Nb2VCuAu (I4mm) by optB88-vdW (remark: doubtful: it includes the strain energy of another functional's geometry) => energy of mixing from Nb2VAu2 and Nb2VCu2 in the I4/mmm structure -19.61 meV/atom